monoclinic hafnium(IV) oxide (P21/c), (N_O + Ba_Hf) complex, charge +2, spin 1/2, on the O site with 3 Hf at a mean 2.08 Å, about C1 symmetry, nucleus: Ba with 9 O at 2.32 to 3.16 Å and 1 N at 2.85 Å, part of the defect, 2.85 Å from the atom with the most spin by PBEsol on HSE06 geometries => e²qQ/h of ¹³⁷Ba 163 MHz, spin density integrated over the atom's Voronoi cell 0.004 electrons